formula, symmetry, theory, result
cristobalite-like GeSe₂, I4̄2d, r2SCAN meta-GGA, "electron-phonon contribution to the band gap temperature coefficient at room temperature (fixed lattice) -0.76 meV/K; electron-phonon zero-point renormalization of the band gap (fixed lattice) -106 meV; phonon-induced band gap shift at room temperature (fixed lattice, including zero-point motion) -273 meV"
cubic AsB, F4̄3m, r2SCAN meta-GGA, thermal expansion contribution to the band gap temperature coefficient at room temperature 0.01 meV/K; thermal-expansion term of the zero-point band-gap renormalisation 8 meV; thermal expansion contribution to the band gap renormalization at room temperature (including zero-point expansion) 9 meV
rhombohedral Al4C3, R-3m, r2SCAN meta-GGA, thermal expansion contribution to the band gap temperature coefficient at room temperature 0.00 meV/K; thermal-expansion term of the zero-point band-gap renormalisation 2 meV; thermal expansion contribution to the band gap renormalization at room temperature (including zero-point expansion) 2 meV
cubic Mg₂Si, Fm3̄m, r2SCAN meta-GGA, "electron-phonon contribution to the band gap temperature coefficient at room temperature (fixed lattice) -0.17 meV/K; electron-phonon zero-point renormalization of the band gap (fixed lattice) -44 meV; phonon-induced band gap shift at room temperature (fixed lattice, including zero-point motion) -75 meV"
cubic BeSe₄Zn₃, P4̄3m, r2SCAN meta-GGA, temperature derivative of the energy gap at room temperature -0.49 meV/K; zero-point renormalisation (ZPR) of Eg -105 meV; band-gap renormalisation ΔEg at room temperature -204 meV; ΔEg (0 K → 300 K) -99 meV; average electronic dielectric constant 6.20
rhombohedral ordered GeTe₀.₇₅Se₀.₂₅, R3m, r2SCAN meta-GGA, thermal expansion contribution to the band gap temperature coefficient at room temperature -0.02 meV/K; thermal-expansion term of the zero-point band-gap renormalisation -4 meV; thermal expansion contribution to the band gap renormalization at room temperature (including zero-point expansion) -7 meV
trigonal As₂CaZn₂, P3̄m1, r2SCAN meta-GGA, "electron-phonon contribution to the band gap temperature coefficient at room temperature (fixed lattice) -0.12 meV/K; electron-phonon zero-point renormalization of the band gap (fixed lattice) -34 meV; phonon-induced band gap shift at room temperature (fixed lattice, including zero-point motion) -59 meV"
tetragonal ordered In₀.₅Al₀.₅Sb, I4̄2d, r2SCAN meta-GGA, temperature derivative of the energy gap at room temperature -0.39 meV/K; zero-point renormalisation (ZPR) of Eg -53 meV; band-gap renormalisation ΔEg at room temperature -137 meV; ΔEg (0 K → 300 K) -84 meV; average electronic dielectric constant 12.00
scheelite-type CaMoO4, I41/a, r2SCAN meta-GGA, thermal expansion contribution to the band gap temperature coefficient at room temperature 0.04 meV/K; thermal-expansion term of the zero-point band-gap renormalisation 7 meV; thermal expansion contribution to the band gap renormalization at room temperature (including zero-point expansion) 14 meV
IrSb3, Im-3, r2SCAN meta-GGA, "electron-phonon contribution to the band gap temperature coefficient at room temperature (fixed lattice) -0.17 meV/K; electron-phonon zero-point renormalization of the band gap (fixed lattice) -23 meV; phonon-induced band gap shift at room temperature (fixed lattice, including zero-point motion) -61 meV"
cubic CaF₂, Fm3̄m, r2SCAN meta-GGA, "electron-phonon contribution to the band gap temperature coefficient at room temperature (fixed lattice) -1.28 meV/K; electron-phonon zero-point renormalization of the band gap (fixed lattice) -723 meV; phonon-induced band gap shift at room temperature (fixed lattice, including zero-point motion) -912 meV"
orthorhombic RuTe₂, -, r2SCAN meta-GGA, "electron-phonon contribution to the band gap temperature coefficient at room temperature (fixed lattice) -0.23 meV/K; electron-phonon zero-point renormalization of the band gap (fixed lattice) -41 meV; phonon-induced band gap shift at room temperature (fixed lattice, including zero-point motion) -88 meV"
chalcopyrite-type BeP₂Si, -, r2SCAN meta-GGA, temperature derivative of the energy gap at room temperature -0.23 meV/K; zero-point renormalisation (ZPR) of Eg -76 meV; band-gap renormalisation ΔEg at room temperature -115 meV; ΔEg (0 K → 300 K) -39 meV; average electronic dielectric constant 8.70
cubic ordered Mg₀.₁₂₅Zn₀.₈₇₅Se, F4̄3m, r2SCAN meta-GGA, temperature derivative of the energy gap at room temperature -0.42 meV/K; zero-point renormalisation (ZPR) of Eg -88 meV; band-gap renormalisation ΔEg at room temperature -177 meV; ΔEg (0 K → 300 K) -89 meV; average electronic dielectric constant 6.10
beta-CN₂Sr, -, r2SCAN meta-GGA, temperature derivative of the energy gap at room temperature -1.06 meV/K; zero-point renormalisation (ZPR) of Eg -418 meV; band-gap renormalisation ΔEg at room temperature -617 meV; ΔEg (0 K → 300 K) -199 meV; average electronic dielectric constant 3.00
orthorhombic Sc₂Se₃, Fddd, r2SCAN meta-GGA, "electron-phonon contribution to the band gap temperature coefficient at room temperature (fixed lattice) -0.11 meV/K; electron-phonon zero-point renormalization of the band gap (fixed lattice) -69 meV; phonon-induced band gap shift at room temperature (fixed lattice, including zero-point motion) -83 meV"
monoclinic AsFHfO₄, C2/m, r2SCAN meta-GGA, thermal expansion contribution to the band gap temperature coefficient at room temperature -0.08 meV/K; thermal-expansion term of the zero-point band-gap renormalisation -41 meV; thermal expansion contribution to the band gap renormalization at room temperature (including zero-point expansion) -50 meV
ilmenite-type MgGeO3, R-3, r2SCAN meta-GGA, thermal expansion contribution to the band gap temperature coefficient at room temperature -0.24 meV/K; thermal-expansion term of the zero-point band-gap renormalisation -100 meV; thermal expansion contribution to the band gap renormalization at room temperature (including zero-point expansion) -135 meV
trigonal ordered Ge₀.₂₅Si₀.₇₅O₂, P3₂21, r2SCAN meta-GGA, temperature derivative of the energy gap at room temperature -1.08 meV/K; zero-point renormalisation (ZPR) of Eg -760 meV; band-gap renormalisation ΔEg at room temperature -953 meV; ΔEg (0 K → 300 K) -193 meV; average electronic dielectric constant 2.50
zircon-type LuO₄V, I4₁/amd, r2SCAN meta-GGA, "electron-phonon contribution to the band gap temperature coefficient at room temperature (fixed lattice) -0.69 meV/K; electron-phonon zero-point renormalization of the band gap (fixed lattice) -463 meV; phonon-induced band gap shift at room temperature (fixed lattice, including zero-point motion) -585 meV"
orthorhombic CaO₄Sc₂, Pnma, r2SCAN meta-GGA, "electron-phonon contribution to the band gap temperature coefficient at room temperature (fixed lattice) -0.32 meV/K; electron-phonon zero-point renormalization of the band gap (fixed lattice) -470 meV; phonon-induced band gap shift at room temperature (fixed lattice, including zero-point motion) -507 meV"
SrAl2O4, P21, r2SCAN meta-GGA, temperature derivative of the energy gap at room temperature -1.32 meV/K; zero-point renormalisation (ZPR) of Eg -673 meV; band-gap renormalisation ΔEg at room temperature -913 meV; ΔEg (0 K → 300 K) -240 meV; average electronic dielectric constant 2.80
rhombohedral Mg₃MoO₆, R3, r2SCAN meta-GGA, temperature derivative of the energy gap at room temperature -0.94 meV/K; zero-point renormalisation (ZPR) of Eg -719 meV; band-gap renormalisation ΔEg at room temperature -853 meV; ΔEg (0 K → 300 K) -134 meV; average electronic dielectric constant 4.30
monoclinic B₃O₆Sb, C2, r2SCAN meta-GGA, "electron-phonon contribution to the band gap temperature coefficient at room temperature (fixed lattice) -1.20 meV/K; electron-phonon zero-point renormalization of the band gap (fixed lattice) -600 meV; phonon-induced band gap shift at room temperature (fixed lattice, including zero-point motion) -844 meV"
tetragonal As₂BaSi₂, P4₂mc, r2SCAN meta-GGA, thermal expansion contribution to the band gap temperature coefficient at room temperature 0.04 meV/K; thermal-expansion term of the zero-point band-gap renormalisation 8 meV; thermal expansion contribution to the band gap renormalization at room temperature (including zero-point expansion) 18 meV
Li7TaO6, R3, r2SCAN meta-GGA, thermal expansion contribution to the band gap temperature coefficient at room temperature -0.07 meV/K; thermal-expansion term of the zero-point band-gap renormalisation -26 meV; thermal expansion contribution to the band gap renormalization at room temperature (including zero-point expansion) -37 meV
Ag3Cu3P2S8, P1, r2SCAN meta-GGA, "electron-phonon contribution to the band gap temperature coefficient at room temperature (fixed lattice) -0.24 meV/K; electron-phonon zero-point renormalization of the band gap (fixed lattice) -90 meV; phonon-induced band gap shift at room temperature (fixed lattice, including zero-point motion) -124 meV"
wurtzite-stannite Cu₂HgSe₄Si, -, r2SCAN meta-GGA, thermal expansion contribution to the band gap temperature coefficient at room temperature -0.09 meV/K; thermal-expansion term of the zero-point band-gap renormalisation -15 meV; thermal expansion contribution to the band gap renormalization at room temperature (including zero-point expansion) -33 meV
tetragonal ordered AlSb₀.₅As₀.₅, P4̄m2, r2SCAN meta-GGA, temperature derivative of the energy gap at room temperature -0.33 meV/K; zero-point renormalisation (ZPR) of Eg -57 meV; band-gap renormalisation ΔEg at room temperature -125 meV; ΔEg (0 K → 300 K) -68 meV; average electronic dielectric constant 9.40
MgO₃Si post-perovskite, -, r2SCAN meta-GGA, "electron-phonon contribution to the band gap temperature coefficient at room temperature (fixed lattice) -0.67 meV/K; electron-phonon zero-point renormalization of the band gap (fixed lattice) -780 meV; phonon-induced band gap shift at room temperature (fixed lattice, including zero-point motion) -871 meV"
cubic ordered Mg₀.₂₅Zn₀.₇₅S, P4̄3m, r2SCAN meta-GGA, "electron-phonon contribution to the band gap temperature coefficient at room temperature (fixed lattice) -0.49 meV/K; electron-phonon zero-point renormalization of the band gap (fixed lattice) -126 meV; phonon-induced band gap shift at room temperature (fixed lattice, including zero-point motion) -222 meV"
rocksalt NY, Fm3̄m, r2SCAN meta-GGA, "electron-phonon contribution to the band gap temperature coefficient at room temperature (fixed lattice) 0.22 meV/K; electron-phonon zero-point renormalization of the band gap (fixed lattice) -52 meV; phonon-induced band gap shift at room temperature (fixed lattice, including zero-point motion) -3 meV"